{"compound": "(2×1)-reconstructed silicon (100) surface with one hydrogen atom bonded to each dimer atom", "system": "recoil ejection of SiH from the surface, kick 25° from the outward normal at a random open azimuth to the group SiH as a whole, which has 3 Si-Si bonds to the surface and whose Si lies 1.39 Å below the highest atom, 1.18 nm² cell at 0 K, one trajectory after a recoil of 9.44 eV", "method": "r2SCAN molecular dynamics", "largest displacement in the slab (as the SiH comes clear) [Å]": 1.86}
{"compound": "vacancy-compensated, anion-doped Pca2₁ ZrO2 with N on 3.12% of anion sites and 1.56% of O sites empty", "system": "supercell of Zr32O61N2, σij = 0 for all components", "method": "r2SCAN+rVV10", "mean Bader charge of Zr [e]": 2.67, "mean Bader charge of O [e]": -1.35, "mean Bader charge of N [e]": -1.69}